Computed values

[PET-OMAD-S (machine-learned potential)] MgBeZn2S4 in R3m, #160: Voigt–Reuss–Hill shear modulus = 31.11 GPa, VRH-averaged elastic modulus E = 81.67 GPa, elastic constant C11 = 118.8 GPa, elastic constant C12 = 50.21 GPa, elastic constant C13 = 42.89 GPa, elastic constant C33 = 145.3 GPa
[MACE-MPA-0 (machine-learned potential)] Zr2Ru3PdSi3 in Amm2, #38: Voigt–Reuss–Hill shear modulus = 70.55 GPa, VRH-averaged elastic modulus E = 188.7 GPa, Poisson's ratio from the Hill-averaged bulk and shear moduli = 0.337, longitudinal wave velocity of the polycrystalline aggregate = 5.945 km/s, shear sound speed (polycrystalline) = 2.948 km/s, θD from the mean sound velocity = 396.2 K
[PBEsol] MgAgGaSe2S in P1: Voigt–Reuss–Hill shear modulus = 16.22 GPa, VRH-averaged elastic modulus E = 44.46 GPa, Γ-point frequency of the computational cell's topmost phonon branch = 373.2 cm^-1, formation energy referenced to the Cm phases of MgAgGaSe3 and MgAgGaS3 = -4.531 meV/atom, Poisson's ratio from the Hill-averaged bulk and shear moduli = 0.371, longitudinal wave velocity of the polycrystalline aggregate = 4.160 km/s
[PET-OMat-S (machine-learned potential)] ZnCdInPN4 in Pc: Voigt–Reuss–Hill shear modulus = 65.50 GPa, VRH-averaged elastic modulus E = 170.2 GPa, Γ-point frequency of the computational cell's topmost phonon branch = 855.8 cm^-1, formation energy referenced to the Pmn21 phases of Zn2InPN4 and Cd2InPN4 = 9.224 meV/atom, Poisson's ratio from the Hill-averaged bulk and shear moduli = 0.299, longitudinal wave velocity of the polycrystalline aggregate = 6.100 km/s
[BEEF-vdW] LaIn2BiTe4 in P2/m, #10: Voigt–Reuss–Hill shear modulus = 14.56 GPa, VRH-averaged elastic modulus E = 36.69 GPa, Poisson's ratio from the Hill-averaged bulk and shear moduli = 0.260, longitudinal wave velocity of the polycrystalline aggregate = 2.743 km/s, shear sound speed (polycrystalline) = 1.563 km/s, θD from the mean sound velocity = 154.0 K
[r2SCAN] Hf3SiO8 in P-43m, #215: Voigt–Reuss–Hill shear modulus = 103.6 GPa, VRH-averaged elastic modulus E = 274.4 GPa, elastic constant C11 = 428.2 GPa, elastic constant C12 = 176.1 GPa, elastic constant C44 = 90.89 GPa
[PET-OMAD-S+D3(BJ) (machine-learned potential)] In2GaAlSb4 in R3m, #160: Voigt–Reuss–Hill shear modulus = 23.10 GPa, VRH-averaged elastic modulus E = 59.97 GPa, elastic constant C11 = 85.60 GPa, elastic constant C12 = 33.57 GPa, elastic constant C13 = 28.60 GPa, elastic constant C33 = 93.46 GPa
[SevenNet-0 (machine-learned potential)] LaYPd2 in Amm2: Voigt–Reuss–Hill shear modulus = 12.66 GPa, VRH-averaged elastic modulus E = 35.86 GPa, Poisson's ratio from the Hill-averaged bulk and shear moduli = 0.416, longitudinal wave velocity of the polycrystalline aggregate = 3.410 km/s, shear sound speed (polycrystalline) = 1.294 km/s, θD from the mean sound velocity = 151.1 K
[PET-OMAD-S (machine-learned potential)] Ca3ZnN2O in P4/mmm, #123: Voigt–Reuss–Hill shear modulus = 54.98 GPa, VRH-averaged elastic modulus E = 137.1 GPa, elastic constant C11 = 159.3 GPa, elastic constant C12 = 45.89 GPa, elastic constant C13 = 46.55 GPa, elastic constant C33 = 226.9 GPa
[PET-OMat-S+D3(BJ) (machine-learned potential)] IrPSe in Pmn2_1, #31: Voigt–Reuss–Hill shear modulus = 104.0 GPa, VRH-averaged elastic modulus E = 260.8 GPa, Poisson's ratio from the Hill-averaged bulk and shear moduli = 0.254, longitudinal wave velocity of the polycrystalline aggregate = 5.637 km/s, shear sound speed (polycrystalline) = 3.239 km/s, θD from the mean sound velocity = 417.6 K
[PET-MAD-S 1.6 (machine-learned potential)] In2AlP2As in P-3m1, #164: Voigt–Reuss–Hill shear modulus = 43.50 GPa, VRH-averaged elastic modulus E = 110.8 GPa, elastic constant C11 = 139.3 GPa, elastic constant C12 = 54.74 GPa, elastic constant C13 = 54.09 GPa, elastic constant C33 = 130.0 GPa
[PET-OMat-S+D3(BJ) (machine-learned potential)] Sc2S2Se in R-3m, #166: Voigt–Reuss–Hill shear modulus = 24.31 GPa, VRH-averaged elastic modulus E = 61.19 GPa, elastic constant C11 = 115.5 GPa, elastic constant C12 = 33.99 GPa, elastic constant C13 = 15.33 GPa, elastic constant C33 = 53.48 GPa
[PBEsol] Mo3Cu in Pm-3n, #223: Voigt–Reuss–Hill shear modulus = 108.2 GPa, VRH-averaged elastic modulus E = 284.6 GPa, elastic constant C11 = 480.2 GPa, elastic constant C12 = 145.9 GPa, elastic constant C44 = 80.23 GPa, Poisson's ratio from the Hill-averaged bulk and shear moduli = 0.316
[PBEsol] Zr2ZnSi2 in C2/c, #15: Voigt–Reuss–Hill shear modulus = 94.98 GPa, VRH-averaged elastic modulus E = 233.3 GPa, Poisson's ratio from the Hill-averaged bulk and shear moduli = 0.228, longitudinal wave velocity of the polycrystalline aggregate = 6.623 km/s, shear sound speed (polycrystalline) = 3.931 km/s, θD from the mean sound velocity = 509.8 K
[PET-MAD-S 1.6 (machine-learned potential)] W3TaRh2 in Fmm2, #42: Voigt–Reuss–Hill shear modulus = 80.66 GPa, VRH-averaged elastic modulus E = 219.4 GPa, Poisson's ratio from the Hill-averaged bulk and shear moduli = 0.360, longitudinal wave velocity of the polycrystalline aggregate = 4.775 km/s, shear sound speed (polycrystalline) = 2.234 km/s, θD from the mean sound velocity = 296.7 K
[MACE-MPA-0 (machine-learned potential)] TiNb2Mo3 in Cmm2, #35: Voigt–Reuss–Hill shear modulus = 59.06 GPa, VRH-averaged elastic modulus E = 161.8 GPa, Poisson's ratio from the Hill-averaged bulk and shear moduli = 0.370, longitudinal wave velocity of the polycrystalline aggregate = 5.758 km/s, shear sound speed (polycrystalline) = 2.619 km/s, θD from the mean sound velocity = 343.4 K